Computed values

crystal	symmetry	method	m*_DOS (electrons) [m₀]	N_c at 300 K [per cm³]	CB1–CB2 separation [eV]	m_h* [m₀]	m_h* (DOS) [m₀]	hole effective density of states (Nv) at 300 K [per cm³]
C₂₂H₂₈N₆O₈Zn	P1̄, triclinic	r2SCAN+rVV10	6.2	3.9e+20	0.92	7.8	7.2	4.8e+20